[optB88-vdW//rev-vdW-DF2] formation of cyclo[CCCH2CHCHCHCHCH2]* and H* from cyclo[CCCH2CH2CHCHCHCH2]* on the IrAl(110) facet with Al/Ir termination (remark: not checked against measurements): reaction energy for separately adsorbed reactants and products = -0.45 eV
[DFT (r2SCAN)] amorphous form of InGaZnO4, O atom (neighbours Ga at 1.81 Å (which has 4 O), Zn at 1.97 Å (5 O), In at 2.10 Å (4 O); 3.81 Å from the defect) at interstitial H (charge -1; as H on metal; nearest metals Ga at 1.8 Å, In at 2.0 Å, Zn at 2.3 Å, Ga at 2.9 Å and In at 3.2 Å) (remark: such values missed their lab check; a learned potential made the glass; usually not the lowest form at this charge; includes a lasting rearrangement of the glass): electric quadrupole coupling constant C_Q of the O-17 nucleus = 5.20 MHz, asymmetry parameter η of the electric field gradient tensor = 0.47
[ωB97M-V//r²SCAN+rVV10 with a CCSD(T) cluster correction] Si(111) with every top Si atom bearing a single H, etch step (*Si)SiCl3 + HCl(g) → *SiH + SiCl4(g) (HCl breaking the last Si-Si back bond; once the site has reacted with 2 HCl), 1.15 nm² cell (remark: not checked against measurements; a better way to the gas may need less; other bonds change too; the product probably lies well above its usual form): E_des of the gaseous product = 0.40 eV
[LAK on r²SCAN geometries] amorphous Ga2O3, O atom (bonded to 4 Ga at 1.94 to 2.06 Å), defect-free, quenched sample 2 (remark: such values missed their lab check; a learned potential made the glass): electric quadrupole coupling constant C_Q of the O-17 nucleus = -1.89 MHz
[HISS] an O vacancy in amorphous In-Ga-Zn oxide (In:Ga:Zn = 4:1:1), 174-atom sample no. 3, Fermi level at the conduction band minimum, against ½O2 (remark: a learned potential made the glass; not checked against measurements): formation energy at the most stable site in charge state +2 = 3.15 eV, formation energy at the most stable site in charge state 0 = 3.20 eV
[LAK + Landauer transport] O interstitial at the asymmetric Σ27 (1 -4 1)/(-11 -4 5) grain boundary in bcc Mo (θ = 35.4°), site ranked 83 of 87 from the most stable by a learned potential, 0.79 solute atoms per nm² (remark: the same calculation in r2SCAN missed its lab check on pure metals' clean boundaries; it moved off that site as it relaxed): change in specific resistance relative to the clean grain boundary = 0.049 fΩ m², resistance-area product = 1.04 fΩ m², mean electron reflection probability for incidence from the (1 -4 1) grain = 55.5 %, mean electron reflection probability for incidence from the (-11 -4 5) grain = 54.7 %, Landauer G/A = 0.5275 ×10¹⁵ S/m²
[r²SCAN with spin–orbit coupling] AuBiPb2S3Te2 (Pmmn), r2SCAN structure, axes a < c < b (remark: without dispersion, so weakly bound layers or chains may lie too far apart): ballistic-limit conductance per cross-sectional area, current crossing the (001) plane = 0.00656 ×10¹⁵ S/m², ballistic-limit conductance per cross-sectional area, current crossing the (100) plane = 0.107 ×10¹⁵ S/m², ballistic-limit conductance per cross-sectional area, current crossing the (010) plane = 0.0908 ×10¹⁵ S/m², ballistic-limit conductance per cross-sectional area, current crossing the (110) plane = 0.111 ×10¹⁵ S/m², ballistic-limit conductance per cross-sectional area, current crossing the (101) plane = 0.0982 ×10¹⁵ S/m², ballistic-limit conductance per cross-sectional area, current crossing the (011) plane = 0.0564 ×10¹⁵ S/m²
[r²SCAN + defect scattering theory] LiAl (Fd-3m), Al on Li's site (remark: not checked against measurements): residual resistivity increase per at.% of defects, dilute limit = 16.1 μΩ cm per at.%
[detailed balance with unit sticking on RPBE//rev-vdW-DF2] WO2F* on Si-terminated t-WSi2(112) (remark: the same calculation in rev-vdW-DF2 missed its lab check on binding energies): base-10 logarithm of the desorption rate constant in s⁻¹ at 200 °C = -17.5, base-10 logarithm of the desorption rate constant in s⁻¹ at 300 °C = -11.2, base-10 logarithm of the desorption rate constant in s⁻¹ at 400 °C = -6.8
[r²SCAN + Boltzmann transport with electron-phonon scattering] ε-InNi (remark: this method missed its lab check): electron-phonon resistivity at 295 K along [100] = 24.5 micro-ohm cm, c-axis phonon-limited resistivity at 295 K = 3.46 micro-ohm cm, electron-phonon resistivity ρ_e-ph at 295 K (inverse of the orientationally averaged conductivity) = 8.09 micro-ohm cm, EMFP at 295 K (ρλ product / phonon-limited resistivity) = 14.7 nm
[RPBE + transition-state theory with a kT/h prefactor] near-interface Si dangling bond (back bonds: 2 Si, 1 O) in a HfO2/SiO2/Si(001) stack, 0.5 Å into the Si from interface 4, the lower (001) face of Si against SiO2, total charge 0, reaction: Si-H + NH3 → Si-NH2 + H2 (remark: one path at one site in one model; not checked against measurements): log10 of the forward rate constant (s⁻¹) from the ZPE-corrected barrier at 125 °C = -16.3, log10 of the forward rate constant (s⁻¹) from the ZPE-corrected barrier at 400 °C = -4.1
[DFT (PBEsol)] anatase TiO2 with 2 Dy for Ti and 1 O vacancy in 16 formula units, lowest arrangement found, stress-free, space group P1, the ideal anatase cell's axes a ≤ b (remark: not checked against measurements; the anatase cell is probably only metastable; functionals disagree on whether it's polar; the cell is polar, so this may be a frozen ferroelectric's response; includes local shifts around the defects): ionic polarization calculated from formal charges = 3.3 μC/cm2
[rev-vdW-DF2] SiH2I(a) → SiHI(a) + H(a) on the Cu(111) facet (remark: not checked against measurements): reaction energy for separately adsorbed reactants and products = 0.20 eV
[RPBE-D3//r²SCAN+rVV10] atomic N adsorbed on β-Si3N4(0001) with 6.0 OH and 6.0 NH per nm², coverage 0.67 per nm² (remark: not checked against measurements; the surface is metastable, as it has a lower form; a bond of the surface opens): energy of adsorption, negative when adsorption is favorable = -1.42 eV, adsorption energy relative to ½ N2 = 3.64 eV
[ωB97X-D3(BJ)] gaseous MgH(NMe2)⁻, doublet, anion of: (dimethylamido)hydridomagnesium: center-to-ligand Mg-H separation = 1.787 Å, Mg–N separation = 1.972 Å, hydrogen–magnesium–nitrogen angle = 118 degrees
[PBEsol (partly with r²SCAN force constants) + T-matrix and Boltzmann transport] 4H-SiC (P63mc), Ru on C's site, 4H polytype, quasi-cubic (k) C site, neutral, 1e20 defects/cm³ (remark: the same calculation in r2SCAN missed its lab check; from a small supercell, whose images affect the defect strongly): average inverse relaxation time for phonon-defect scattering at 2 THz (force-constant change ΔK only) = 0.25 ns⁻¹, average inverse relaxation time for phonon-defect scattering at 3 THz (force-constant change ΔK only) = 58 ns⁻¹, average inverse relaxation time for phonon-defect scattering at 4 THz (force-constant change ΔK only) = 9.8 ns⁻¹, average inverse relaxation time for phonon-defect scattering at 6 THz (force-constant change ΔK only) = 75 ns⁻¹, average inverse relaxation time for phonon-defect scattering at 8 THz (force-constant change ΔK only) = 130 ns⁻¹, average inverse relaxation time for phonon-defect scattering at 12 THz (force-constant change ΔK only) = 110 ns⁻¹
[DD-PBE0] Cl_O in amorphous In-Ga-Zn-O (In:Ga:Zn = 3:1:1), at an O site originally bonded to Ga at 1.83 Å, In at 2.07 Å, In at 2.20 Å, Fermi level at the conduction band minimum, against ½Cl2 and ½O2 (remark: a learned potential made the glass; not checked against measurements; one site in one model): energy required to form the defect in charge state +1 = 1.92 eV
[LDA on PBEsol geometries] OsSi (Pm-3m), randomly placed Si vacancies, 6.1 per 100 lattice sites, or 12% of the Si sites: density of states at the Fermi level = 0.47 states/(eV atom)
[r²SCAN with HSE06 band edges + a polaron self-interaction correction] ordered Hf0.5Zr0.5O2 (P21), gadolinium substitutional on zirconium, an ordered alloy (remark: a charge may not be stable; such peaks were too low in GaN; this method missed its lab check on levels): free-to-bound emission peak (radiative electron capture, initial q = 0) = 3.89 eV
[RPBE//rev-vdW-DF2] SiHF3(ads) → SiHF2(ads) + F(ads) on Si-terminated RhSi(011) (MnP type, axes b < a < c) (remark: only an estimate, as no saddle converged; the reactant is unbound in this method, so this means little): barrier height from the adsorbed reactant to the transition state = 0.21 eV
[ωB97M-V//ωB97X-D3(BJ)] gaseous Ru(O)H2⁻, anion of: dihydridooxoruthenium: ground-state multiplicity = 2
[scalar-relativistic CCSD(T)] isolated Kr⁰–Hf⁰ atom pair, lowest electronic state found, spin-unrestricted (remark: unlike r2SCAN's): number of spin-up minus spin-down electrons with the atoms 1.1 Å apart = 0.00, number of spin-up minus spin-down electrons with the atoms 1.2 Å apart = 2, number of spin-up minus spin-down electrons with the atoms 1.3 Å apart = 2, number of spin-up minus spin-down electrons with the atoms 1.4 Å apart = 2, number of spin-up minus spin-down electrons with the atoms 1.5 Å apart = 2, number of spin-up minus spin-down electrons with the atoms 1.6 Å apart = 2
[r²SCAN on HSE06 geometries] α-quartz silica (P3221), aluminum–boron defect pair (Al(Si)–B(Si)), charge -1, spin 1/2, about C1 symmetry, nucleus: Al with 4 O at 1.70 to 1.84 Å, part of the defect, 1.84 Å from the atom with the most spin (remark: HSE06, which gave the structure, may spread the hole too far; the isotropic part lacks core polarization): isotropic component of the aluminum-27 hyperfine interaction = -25.0 MHz, ²⁷Al anisotropic hyperfine constant b (A∥ = a + 2b) = 0.96 MHz
[HSE06 on r²SCAN geometries] a-InGaO (In:Ga = 1:1), In atom (neighbours O at 2.08, 2.09, 2.21, 2.22, 2.23 and 2.34 Å; nearest metal In at 3.14 Å; 4.95 Å from the defect) at an O vacancy (charge +1; the missing O was bonded to 3 Ga; nearest metals Ga at 1.9 Å, Ga at 2.1 Å, Ga at 2.3 Å, Ga at 3.3 Å and In at 3.4 Å) (remark: not checked against measurements; a learned potential made the glass; the structure isn't a minimum in HSE06; it may ionize in a larger cell; this method's Ga and In couplings were 30 to 70% too small in two measured radicals; the isotropic part lacks core polarization; this form is never the stable one in HSE06): isotropic ¹¹⁵In HFCC = 106 MHz, ¹¹⁵In A-tensor principal value (smallest by absolute value) = 103 MHz, intermediate-magnitude principal value of the ¹¹⁵In hyperfine tensor = 103 MHz, ¹¹⁵In HFCC (largest-magnitude principal component) = 113 MHz
[rev-vdW-DF2//r²SCAN+rVV10] non-crystalline HfO2 with 6.7 surface OH groups per square nanometer, reaction O-H* + Hf(MeCp)2Me(OMe) → O-Hf(MeCp)2Me* + MeOH (Hf(MeCp)2Me(OMe) = methoxo(methyl)bis(methylcyclopentadienyl)hafnium) at a full inhibitor layer of butanethiol (bound by BuSH + OH* → C4H9S* + H2O; 3.3 per nm²), less one molecule per cell,, 1.19 nm² cell (remark: not checked against measurements; one patch of a glass that a learned potential made): transition-state energy relative to the separated reactants = -0.32 eV, surface reaction barrier starting from the adsorbed state = 0.51 eV, ΔE_TS, inhibited minus uninhibited surface, each at its best site = 0.17 eV, energy change of reaction from isolated reactants to adsorbed products = -0.47 eV, ΔE, separated reactants → separated products = 0.14 eV
[r²SCAN ΔSCF on HSE06 geometries] SiO2 on Si(001) under 1.5% biaxial tension, Si atom (bonded to 1 O at 1.66 Å and 2 Si at 2.38 Å; 1.5 Å from the defect's centre; 0.9 Å into the Si from the interface) at an O vacancy (charge 0; 0.3 Å into the Si from the interface) in a stack (remark: atoms' shifts narrowly missed their lab check; one small model of the interface; the frozen core made Si's shifts 12% too large in test molecules): binding-energy shift of the Si 2p photoemission line from its mean position in the defect-free Si interior = 1.16 eV
[DFT (PBEsol)] TaN (Fm-3m), randomly placed N vacancies, 12.0 per 100 lattice sites, or 24% of the N sites (remark: the perfect host distorts too): density of states at the Fermi level = 0.37 states/(eV atom)
[DFT (PBEsol)] antipolar orthorhombic (Pbca) HfO2 with Y on 3.12% of the cation sites and Nb on 3.12% of the cation sites, stress-free, one quasi-random Hf30YNbO64 cell (remark: not checked against measurements): energy relative to the polar orthorhombic Pca2_1 phase = -16.6 meV per formula unit
[hybrid DFT (HSE06)] zirconia (Pca21), lithium interstitial: d_min(Li–O), q = +1 = 1.78 Å, d_min(Li–O), q = 0 = 1.79 Å
[scalar-relativistic r²SCAN] isolated He⁰–Sb⁰ atom pair, lowest electronic state found, the interaction energy over the bare nuclei's repulsion (remark: not checked against measurements): interatomic screening function at 0.8 Å separation = 0.0317, interatomic screening function at 0.9 Å separation = 0.0227, interatomic screening function at 1 Å separation = 0.0162, interatomic screening function at 1.1 Å separation = 0.0117, interatomic screening function at 1.2 Å separation = 0.00850, interatomic screening function at 1.3 Å separation = 0.00635
[r²SCAN+rVV10] indium- and lutetium-codoped wurtzite AlN, with 4.17% and 4.17% of cation sites occupied, respectively, stress-free, one quasi-random Al44In2Lu2N48 cell, single domain (remark: not checked against measurements): e33 piezoelectric coefficient = 1.56 C m⁻², e31 piezoelectric coefficient = -0.62 C m⁻², e15 piezoelectric coefficient = -0.32 C m⁻², piezoelectric modulus e31,f of a laterally clamped film = -1.12 C m⁻²
[r²SCAN ΔSCF] a-InGaZnO (In:Ga:Zn = 4:2:3), In atom (with a share of the trapped electrons; neighbours O at 2.09, 2.11, 2.16 and 2.30 Å; nearest metal In at 2.80 Å; 2.07 Å from the defect) at an O vacancy holding one H (charge -1; as H on metal; the missing O was bonded to 2 In and 1 Zn; nearest metals In at 1.7 Å, In at 2.1 Å, Zn at 2.1 Å, In at 3.4 Å and In at 3.5 Å) (remark: not checked against measurements; a learned potential made the glass; metals trap two of the electrons, and in HSE06 such forms are almost never as stable as charge +1; without the cell's charged background, about 0.2 eV higher per unit of positive charge): In 3d core-level binding energy shift relative to the In average in the defect-free film = -0.33 eV